{"formula": "rhodium aluminide (RhAl)", "sg": "Pm-3m", "case": "Ag solute, element-rich limits at μi = μi(pure element) or where a vacancy formation energy reaches zero, other compounds neglected", "xc": "RPBE on r2SCAN geometries", "remark": "the same calculation in r2SCAN missed its lab check; this route is in doubt", "Rh-rich equilibrium activation enthalpy of diffusion via V_Rh, with its most stable site as the zero of energy [eV]": 6.71, "equilibrium activation energy Q for diffusion via Rh vacancies in the Al-rich limit, measured from its lowest-energy site [eV]": 2.94}